Simulation summary

Within HSE06 hybrid DFT, the thallium manganese oxide Tl₃MnO₆ [Ibca, orthorhombic] is found to have a Heyd–Scuseria–Ernzerhof (HSE06) energy gap E_g of 1.00 eV.